PtPbBiO6 (P312), -1.2% biaxial strain in the (0001) plane by HSE06 -> frequency of the lowest Γ-point optical mode (negative values denote imaginary frequencies) 84.90 1/cm
Cs5AuO2Te (P4/mmm) by PBEsol -> ΔH_f -1.06 eV/atom
Sr4Sb2O (I4mm), +2% uniaxial strain along [001], other dimensions held by r²SCAN -> energy relative to the unstrained structure 2.037 meV/atom, uniaxial tensile stress (negative in compression) 1.064 GPa
K2LaYO4 (P2/m, No. 10), under +1.12% shear between [010] and [001] by r²SCAN -> mean distance to the closest neighbouring atom 2.458 Å, shortest La–X distance (X in the first shell) 2.426 Å, d_max from La to its first coordination shell 2.446 Å